Calculated properties

transition-state theory on HSE06-D3(BJ)//r2SCAN+rVV10 gives the reaction MoOF4 → MoOF3* + F* at a full inhibitor layer of acetic acid (bound by AcOH + OH* → C2H3O2* + H2O; 3.4 per nm²) on a-SiO₂ slab with 4.1 surface OH per nm² (1.45 nm² supercell, gas pressure 10 Pa) (remark: not checked against measurements; one patch of a glass that a learned potential made; the product can fall back, so it assumes a further step that takes 1 s; the slab has a lower form; with estimated vibrations) a log10 of the net turnover frequency in s⁻¹ at 250 °C, neglecting competing reactions of -17.9, a log10 of the net turnover frequency in s⁻¹ at 400 °C, neglecting competing reactions of -17.0 and a log10 of the net turnover frequency in s⁻¹ at 550 °C, neglecting competing reactions of -16.4.